First-principles data

crystal	symmetry	method	result
MgZnPtO₄	Imma	r²SCAN	average on-site force constant of Mg 199 N/m; average on-site force constant of Zn 158 N/m; average on-site force constant of Pt 698 N/m; average on-site force constant of O 245 N/m
cubic Rb₂GeF₆	Fm3̄m	r²SCAN	constant-volume specific heat (Cv, 298 K) 0.530 J g⁻¹ K⁻¹